compound	space group	case	method	remark	result
Nb6WPt	I4/mmm	(100) surface, 4.6 Å film	DFT-r2SCAN	-	vacuum work function 4.32 eV
Ba2Pb	Pnma	(001) surface, 15.9 Å film	rev-vdW-DF2	-	vacuum work function 2.84 eV
rhombohedral CuAu3InSb (copper gold indium antimonide)	R3m, rhombohedral	-	DFT-r2SCAN	doubtful: the cell and its end members may not have kept one structure	excess enthalpy over a mechanical mixture of F-43m Cu4InSb and F-43m Au4InSb -19.68 meV atom⁻¹
monoclinic bismuth sulfide bromide	P21/m, monoclinic	neutral vacancy on the Bi sublattice, 24 atoms per supercell	HSE06+D3(BJ)	-	theoretical E_LUMO − E_HOMO 0.887 eV; net spin magnetisation per cell 1 μ_B; largest local spin magnetic moment μ_spin 0.286 μ_B
orthorhombic BaGa2Ge2 (barium gallium germanide)	Cmcm, orthorhombic	neutral vacancy on the Ga sublattice, 30 atoms per supercell	r2SCAN+SOC	-	density of electronic states g(E) within roughly 0.4 eV on either side of the Fermi level 0.241 states/eV per atom
monoclinic BiGaSe3 (bismuth gallium selenide)	P21/m, monoclinic	(110) slab, t_film = 13.9 Å	DFT (LDA)	doubtful: it includes the strain energy of another functional's geometry	γ_surf 0.40 J m⁻²
ZrMnGe	-	(001) film, about 14 Å thick (on the ordered crystal's own axes), with Ta for the outermost Zr	HSEsol	doubtful	vacuum work function 3.97 eV
La2Ni4AuSb3	P-4m2	Hg substituting for Au, 1 in 4	DFT-r2SCAN	-	energy of substitution 0.41 eV